[DFT (PBEsol)] Al1 Bi1 In1 P1 (Pmm2, #25): bulk modulus K = 53 GPa
[DFT (PBEsol)] Ag1 Hf1 Zn2 (F4̄3m, #216): bulk modulus K = 123 GPa